Simulation summary

phosphorus–calcium neutral-atom pair in isolation, lowest state found, E(AB) − E(A) − E(B) by scalar-relativistic MP2 (remark: not checked against measurements) -> pair potential V(r) at r = 0.15 Å 10547.3 eV, pair potential V(r) at r = 0.2 Å 6047.9 eV, pair potential V(r) at r = 0.25 Å 3833.6 eV, pair potential V(r) at r = 0.3 Å 2644.0 eV, pair potential V(r) at r = 0.35 Å 1845.0 eV, pair potential V(r) at r = 0.4 Å 1302.3 eV
amorphous In-Ga-Zn-O (In:Ga:Zn = 1:1:4), O atom (bonded to 1 In and 3 Zn; 3.46 Å from the defect) at an O vacancy (charge 0; the missing O was bonded to 1 Ga and 2 Zn; nearest metals Zn at 1.5 Å, Ga at 1.6 Å, Zn at 1.8 Å, Zn at 3.4 Å and In at 3.6 Å) by r2SCAN (remark: such values missed their lab check; a learned potential made the glass) -> C_Q (e²qQ/h) of ¹⁷O 2.37 MHz, asymmetry parameter η of the electric field gradient tensor 0.48
Ni2Si (space group Pnma), Pt atom occupying a Si lattice site (Pt_Si) by r2SCAN -> defect relaxation volume (192-site supercell) 6.8 Å3, separation between the defect atom and its nearest Ni neighbour 2.44 angstrom, displacement of the Pt defect atom from its site center 0.13 angstrom, Bader charge of the Pt defect atom -0.69 e
bare amorphous InGaZnO4, C atom (bonded to 3 H and N; one of 6 alike) of intact adsorbed In(NMe2)3, coverage 0.86 per nm² by PBEsol ΔSCF on r²SCAN+rVV10 geometries (remark: its lab check passed, but had no case like this; one small patch, and a learned potential made the glass) -> C 1s binding energy (referenced to the vacuum level of the adsorbate-free surface, calibrated to one measured line) 291.31 eV
TiN(001)/m-HfO2(010)/TiN(001) stack with 3.7 extra O atoms per nm², O atom (bonded to 4 Hf at 2.09 to 2.50 Å; 4.6 Å into the monoclinic HfO2(010) from the electrode's outer plane) in a stack by PBEsol ΔSCF on r²SCAN geometries (remark: atoms' shifts narrowly missed their lab check; one small model of the interface; the oxide's binding energies are probably too high) -> XPS binding energy of O 1s with respect to the Fermi level, calibrated to a single experimental line 530.97 eV
adsorbate-free Mo(110) surface, ordered monolayer of the alkyne C10H18 (R-C≡CH → RCC* + ½ H2, R = octyl), 4.77 molecules/nm², 1 per cell by rev-vdW-DF2 (remark: not checked against measurements) -> monolayer formation energy per molecule from the uncoated substrate and the vapor (negative values favorable) -3.96 eV, reaction energy per unit area relative to the uncoated surface and gas-phase molecules (negative = favorable) -18.9 eV/nm², φ (uncoated substrate) 4.83 eV
CaF2 (space group Fm-3m), Zn atom occupying a Ca lattice site (Zn_Ca) by HSE06 (remark: the host's gap may be too narrow) -> trap level E_t − E_v (0/2−) 7.64 eV, trap depth E_c − E_t (0/2−) 1.81 eV
first transition state in the aqueous cleavage of the Si-O bond of SiF3-OB(OH)2 (a cluster model of borosilicate glass) by HF, 3 further explicit waters, etchant at 1 mol/L, associative path; at this point: Si-F forms and H transfer by B3LYP-D4/C-PCM -> d(Si–O) for the bond to the leaving group 1.589 angstrom, magnitude of the imaginary frequency ν‡ 156 1/cm, Si···F distance for the bond being formed 2.381 angstrom, angle between the forming bond and the leaving-group bond 81 deg
V2H (space group I4_1/amd), relaxed using the r2SCAN functional by PBEsol -> ⟨v_F⟩ 4.05 ×10⁵ m/s
hydroxylated monoclinic ZrO2(-111) surface (4.5 bridging OH/nm²), F atom (bonded to Zr of the surface; F-surface Zr 1.99 Å; one of 2 alike) of reacted NF3 (split into NO (with O from the slab, with no bond to the surface) and 3 × F (on Zr)), 0.75 nm⁻² coverage by PBEsol ΔSCF on r²SCAN+rVV10 geometries (remark: not checked against measurements; other products may be lower) -> chemical shift ΔE_b of the fluorine 1s binding energy relative to fluorine bonded to nitrogen in NF3 vapour -6.20 eV
cubic diamond (C), interstitial Zn atom (Zn_i), q = +2, no scattering by free electrons or holes by PBEsol (partly with r²SCAN force constants) + T-matrix and Boltzmann transport (remark: the same calculation in r2SCAN missed its lab check on dopants that give free carriers; may not be converged in the phonon mesh; from a small supercell, whose images affect the defect strongly) -> defect concentration at which κ_latt(300 K) is 10% below its defect-free value 9.1e+17 cm^-3, defect concentration at which κ_latt(300 K) is 50% below its defect-free value 1e+19 cm^-3
gas-phase dissociative ionization e⁻ + Au(PMe3) → Au + PMe3⁺ + 2 e⁻ by ωB97M-V//ωB97X-D3(BJ) (remark: not checked against measurements) -> 0 K thermochemical limit for the reaction 9.02 eV
bare cobalt (0001) substrate, band of the skeletal bend at S bonded to C and three Co (mixed with the Co-S stretch of S bonded to C and three Co; skeletal bend at Co bonded to 9 Co and S; one mode per cell) at the reacting site after the step EtSH → SEt* + H* (EtSH dissociates at a bond to H), 0.8 nm² surface cell by rev-vdW-DF2 (remark: such values missed their lab check in r2SCAN+rVV10; the product may have lower forms) -> harmonic normal-mode frequency 374 1/cm
methyl-terminated OSG (SiCOH) with Me/Si ≈ 0.67 (Si27C18O45H54 cell), reaction Si-CH3 + NH3 → Si-NH2 + CH4 of one molecule with one Si-CH3 bond, average of 3 typical bonds by r²SCAN+rVV10 (remark: this method missed its lab check on reaction energies; the glass is a bond-switching model) -> ΔE_rxn (vs. free molecule + empty glass, by-product removed to the gas phase, negative = favourable) -0.74 eV
amorphous In-Ga-Zn oxide (In:Ga:Zn = 1:3:6), Zn atom (bonded to 4 O; 3.56 Å from the defect) at an O vacancy holding two H (charge +2; as one H on metal and a hydroxyl; the missing O was bonded to 1 In, 1 Ga and 1 Zn; nearest metals Ga at 2.1 Å, Zn at 2.5 Å, In at 2.7 Å, Zn at 3.3 Å and Ga at 3.5 Å) by LAK on r²SCAN geometries (remark: such values missed their lab check; a learned potential made the glass) -> ⁶⁷Zn NQCC (C_Q) 22.3 MHz
Si2H6* → SiH3SiH2* + H* on the Si-terminated tetragonal WSi2(112) surface by optB88-vdW//rev-vdW-DF2 (remark: the same calculation in rev-vdW-DF2 missed its lab check) -> forward barrier E_a,fwd, referenced to the adsorbed reactant 0.38 eV, energy of the activated complex relative to the reactant in the gas phase -0.09 eV
CHC(C)C/Ni(111) adsorption system by optB88-vdW//rev-vdW-DF2 (remark: the same calculation in rev-vdW-DF2 missed its lab check) -> formation energy w.r.t. CH4(g) + H2(g) 6.86 eV
amorphous In-Zn oxide (In:Zn = 1:3), O atom (bonded to 1 In and 3 Zn; 3.51 Å from the defect) (the higher in coupling of 2 such) at an O vacancy (charge +2; the missing O was bonded to 2 In and 2 Zn; nearest metals Zn at 1.8 Å, Zn at 2.4 Å, In at 2.6 Å, Zn at 2.6 Å and In at 2.7 Å) by r2SCAN (remark: such values missed their lab check; a learned potential made the glass) -> C_Q (e²qQ/h) of ¹⁷O -2.00 MHz, asymmetry parameter η of the electric field gradient tensor 0.57
CO* adlayer on TiSi(210) (Si termination, b < c < a), supercell area of 0.97 nm² by optB88-vdW//rev-vdW-DF2 (remark: not checked against measurements) -> mean adsorption energy (per adsorbate, negative for favorable adsorption) at a surface density of 10.3 nm⁻² -1.15 eV, mean adsorption energy (per adsorbate, negative for favorable adsorption) at a surface density of 13.3 nm⁻² -0.89 eV
ZB InP, Fe atom occupying an In lattice site (Fe_In), charge q = 0, 2S = 5, n_def = 1×10²⁰ cm⁻³, T = 300 K, BTE-RTA by PBEsol (partly with r²SCAN force constants) + T-matrix and Boltzmann transport (remark: the same calculation in r2SCAN missed its lab check; leaves out scattering by the defect's spin or reorientation) -> upper cutoff frequency for 50% of the cumulative phonon thermal conductivity 1.2 THz, phonon MFP at 50% thermal conductivity accumulation 530 nm
rhombohedral AlF3, interstitial Ta atom (Ta_i) by r²SCAN with HSE06 band edges (remark: a lower state may be missing; spin-orbit coupling matters here, and is left out; less sure for a partly filled d or f shell; the host's gap may be too narrow) -> trap level E_t − E_v (+/0) 8.24 eV, trap depth E_c − E_t (+/0) 2.28 eV
gas-phase ligand exchange between WCl6 and AlH3 to form WHCl5 and AlH2Cl by transition-state theory with Eckart tunneling on CCSD(T)//ωB97X-D3(BJ) (remark: not checked against measurements; part of the path wasn't followed, so the barrier may be higher; its basis overbinds saddles with such heavy atoms, so the barrier is probably too low) -> log10 of the high-pressure-limit rate constant (cm³ molecule⁻¹ s⁻¹) at 100 °C -14.9, log10 of the high-pressure-limit rate constant (cm³ molecule⁻¹ s⁻¹) at 200 °C -14.3, log10 of the high-pressure-limit rate constant (cm³ molecule⁻¹ s⁻¹) at 300 °C -13.9, log10 of the high-pressure-limit rate constant (cm³ molecule⁻¹ s⁻¹) at 400 °C -13.6
amorphous Si3N4 surface with 4.3 NH2 nm⁻² and 4.3 NH nm⁻², reaction N-H* + Hf(NEtMe)4 → N-Hf(NEtMe)3* + HNEtMe (Hf(NEtMe)4 = tetrakis(ethylmethylamido)hafnium) at a full inhibitor layer of acetylacetone (enol) (bound by Hacac + NH2* → C5H7O2* + NH3; 3.4 per nm²), surface cell area 1.16 nm² by optB88-vdW//r²SCAN+rVV10 (remark: not checked against measurements; from a constrained structure, not a true saddle; its edge-sharing tetrahedra may be unusually reactive; one patch of a glass that a learned potential made; the slab has a lower form) -> transition-state energy relative to the separated reactants 6.71 eV, transition-state energy relative to the adsorbed state 7.82 eV, change in transition-state energy on inhibition, inhibited minus uninhibited, most favourable site on each surface 7.66 eV
SiH2(NEt2)2 adsorbed on a free monolayer of MoS2, with one top S in 16 missing, molecularly adsorbed at 0.72 per nm² by r²SCAN+rVV10 (remark: not checked against measurements; the gap nearly closes, so it's sensitive to the cell and method) -> energy of adsorption, negative when adsorption is favorable -0.76 eV
the aqueous cleavage of the Si-O bond of SiF3-OB(OH)2 (a cluster model of borosilicate glass) by water, 3 further explicit waters, in pure water, associative path by ωB97M-V/SMD//B3LYP-D4 (remark: this method missed its lab check) -> relative Gibbs energy of the pre-reactive complex (25 °C, separated reactants as zero) 12.0 kJ mol⁻¹, ΔG‡(TS1) vs. separated reactants (Si–O formation, 25 °C) 28.6 kJ mol⁻¹, relative free energy ΔG of the adduct IM1 at 25 °C (separated reactants taken as zero) 6.8 kJ mol⁻¹, free energy of intermediate 2 (an adduct) with respect to the isolated reactants at 25 °C 3.7 kJ mol⁻¹, Gibbs free energy of TS3 (H transfer) relative to the separated reactants at 25 °C 20.0 kJ mol⁻¹, G(INT3, adduct) − G(separated reactants) at 25 °C 16.4 kJ mol⁻¹
gas-phase dissociative electron attachment e⁻ + FeCp(NH2) → FeCp + NH2⁻ by ωB97M-V//ωB97X-D3(BJ) (remark: not checked against measurements; a ground state's spin is unsure) -> 0 K thermochemical limit for the reaction 3.10 eV
amorphous HfO2 with 6.7 OH per nm², butylamine adsorbed, 1.19 nm² cell, gas at 10 Pa by transition-state theory on HSE06-D3(BJ)//r²SCAN+rVV10 (remark: not checked against measurements; one patch of a glass that a learned potential made) -> common logarithm of the fraction of sites occupied by the intact molecule at equilibrium at 250 °C, disregarding reactions -0.2
CoCl2(10-14), reaction Co* + 2 Cl* + en(g) → Co vacancy + CoCl2(en)(g) (en = ethylenediamine) at a top Co atom (originally bonded to 5 Cl), 1.49 nm² supercell by rev-vdW-DF2//r²SCAN+rVV10 (remark: not checked against measurements) -> ΔE_rxn per atom removed (overall reaction) 0.19 eV
Si-O bond scission in Si(CH3)3-OSiH3 (low-k SiCOH cluster model) by aqueous OH⁻ in the presence of N(CH3)4⁺, 1 M pre-complexed etchant, +3 explicit H2O, associative route by r²SCAN-D4/SMD//B3LYP-D4 (remark: this method missed its lab check; the change with temperature is unreliable) -> log10(k_Eyring/s⁻¹) per bond at 80 °C with 1 mol/L pre-associated etchant 0.7
tetragonal (P42/nmc) ZrO2 with Al on 3.12% of the cation sites, Gd on 3.12% of the cation sites and compensating vacancies on 1.56% of the O sites, stress-free, one quasi-random Zr30AlGdO63 cell by PBEsol (remark: not checked against measurements) -> shortest pseudocubic lattice parameter 5.073 angstrom, b_pc (a_pc ≤ b_pc ≤ c_pc) 5.075 angstrom, largest of the three pseudocubic cell lengths 5.172 angstrom
gas-phase electron-impact dissociative ionization RuH(PF3)4 + e⁻ → PF3⁺ + RuH(PF3)3 + 2e⁻ by PBE0-D3(BJ)//ωB97X-D3(BJ) (remark: not checked against measurements) -> 0 K thermochemical limit for the reaction 13.08 eV
aqueous half-reaction [RuF2(OH)2(H2O)2] + H⁺ + e⁻ ⇌ [RuF2(OH)(H2O)3] by r²SCAN-D4/SMD//B3LYP-D4 with no outer waters (remark: the same calculation in ωB97M-V/SMD missed its lab check; the method's mean absolute error on like measurements is 0.26 V) -> E⁰ vs. standard hydrogen electrode 0.05 V